tetragonal MgGa<sub>2</sub>SiAs<sub>4</sub> (space group #121), start: r²SCAN, carriers: electrons
functional: G₀W₀@r2SCAN, with spin-orbit coupling where it matters, averaged at 300 K, over all directions
mean G₀W₀ electron effective mass: 0.15 m_0